Formula & Space group & System & Functional & Remark & Result \\
\hline
As3Cu4GeSr2 & P-4m2 & neutral Ge-on-As antisite (Ge_As) (5-fold site), calculated in a cell of 30 atoms & DFT-r2SCAN & - & DOS within ~0.4 eV of E_F 0.314 states/eV per atom \\
Bi3CaMg3 & R-3 & neutral Mg monovacancy (V_Mg), calculated in a cell of 28 atoms & DFT-HSE06 & - & DOS within ~0.4 eV of E_F 0.177 states/eV per atom \\
SrPtCuGa2 & Cmme & Al substituting for Ga (5-fold site), 1 in 12 & BEEF-vdW & - & DOS within ~0.4 eV of E_F 0.466 states/eV per atom \\
Mg3Sc4Ru & P4/mmm & neutral Ar interstitial, 32-atom cell & BEEF-vdW & - & DOS within ~0.4 eV of E_F 0.831 states/eV per atom \\
Fe5Ga2Al & I4/mmm & Sn substituting for Ga, 12.5% Sn & DFT-PBEsol & doubtful: the cells may be in different spin or electronic states, so their differences needn't come from the stated change & DOS within ~0.4 eV of E_F 0.993 states/eV per atom; near-E_F spin polarization 12.82 %; net magnetic moment of the simulation cell (spin only) 9.736 μ_B; highest spin moment of any atom 2.121 μ_B \\
PuPt2Si2 & P4/nmm & - & DFT-HSE06 & not the ground state & DOS within ~0.4 eV of E_F 0.379 states/eV per atom; near-E_F spin polarization -1.75 %; highest spin moment of any atom 4.929 μ_B \\
Zr3Pd4 & R-3 & - & DFT-HSE06 & - & DOS within ~0.4 eV of E_F 0.512 states/eV per atom \\
Al2C3V5 & R-3m & neutral C monovacancy (v_C) (site 2 of 2), calculated in a cell of 40 atoms & DFT-HSE06 & - & DOS within ~0.4 eV of E_F 0.380 states/eV per atom \\
C3Nb2TaTi & R3m & neutral Ti monovacancy (V_Ti), calculated in a cell of 28 atoms & MGGAC & - & DOS within ~0.4 eV of E_F 0.336 states/eV per atom \\
HfInPd2 & P4/mmm & with +1.6% equibiaxial strain parallel to (001) in the ordered crystal's frame & TASK & - & DOS within ~0.4 eV of E_F 0.439 states/eV per atom \\
Ca2InRh4Sb3 & P-4m2 & neutral Rh monovacancy (V_Rh) (site 2 of 3), calculated in a cell of 30 atoms & HSEsol & - & DOS within ~0.4 eV of E_F 0.457 states/eV per atom \\
Ca5In & P4/mmm & - & DFT-PBEsol & - & DOS within ~0.4 eV of E_F 0.988 states/eV per atom \\
Al3C3Hf4Ta2 & C2/c & neutral Hf monovacancy (V_Hf) (site 1 of 2), calculated in a cell of 24 atoms & BEEF-vdW & - & DOS within ~0.4 eV of E_F 0.420 states/eV per atom \\
Cu9Ga5Y3Zn & R32 & middle impurity pair & DFT-PBEsol & - & DOS within ~0.4 eV of E_F 0.478 states/eV per atom; pair binding energy (negative = bound) -0.009 eV \\
CaO4Ti2 & Cmcm & substitutional Ba impurity at the Ca site (Ba_Ca), 1-in-6 replacement & DFT-PBEsol & - & DOS within ~0.4 eV of E_F 0.413 states/eV per atom \\
Ti3Cu4Ge2 & P31m & neutral Ge-on-Cu antisite (12-fold site), 27-atom cell & DFT-PBEsol & - & DOS within ~0.4 eV of E_F 0.587 states/eV per atom \\
La2NiZn3 & Pmm2 & substitutional Ga impurity at the Zn site (Ga_Zn) (next to 1 Ni and 2 Zn), 1-in-12 replacement & DFT-HSE06 & - & DOS within ~0.4 eV of E_F 0.644 states/eV per atom \\
CoNi2RuSi8 & Fmmm & substitutional Al impurity at the Ni site (Al_Ni), 1-in-4 replacement & HISS & - & DOS within ~0.4 eV of E_F 0.153 states/eV per atom \\
tantalum disilicide & P3_112 & substitutional Ga impurity at the Ta site (Ga_Ta), 1-in-9 replacement & TASK & doubtful: the average over energy may be far from the value at the Fermi level itself, and can even change the other way & DOS within ~0.4 eV of E_F 0.253 states/eV per atom \\
PtF3 & P321 & - & optB86b-vdW & - & DOS within ~0.4 eV of E_F 0.418 states/eV per atom \\
AuGa6Ru5 & Immm & neutral Ga monovacancy (V_Ga) (next to 1 Au, 6 Ga and 7 Ru), calculated in a cell of 24 atoms & DFT-HSE06 & - & DOS within ~0.4 eV of E_F 0.440 states/eV per atom \\
MoNbW2 & F-43m & substitutional Ti impurity at the W site (Ti_W) (next to 4 Mo and 4 W), 1-in-16 replacement & DFT-r2SCAN & - & DOS within ~0.4 eV of E_F 0.508 states/eV per atom \\
Ca2Au3InAl4 & P-4m2 & Cd substituting for In, 1 in 4 & HSE03 & - & DOS within ~0.4 eV of E_F 0.366 states/eV per atom \\
Mo2TaW2 & R-3m & substitutional Ti impurity at the W site (Ti_W), 1-in-14 replacement & DFT-PBEsol & - & DOS within ~0.4 eV of E_F 0.462 states/eV per atom \\